First-principles data

Ni2CuSn (Fm-3m)
functional: r2SCAN
main Raman peak position: 161 cm⁻¹

monoclinic MgIn₂F₄ (C2/c)
functional: r2SCAN
remark: without LO-TO splitting
maximum zone-center phonon frequency (no LO-TO splitting): 444 cm⁻¹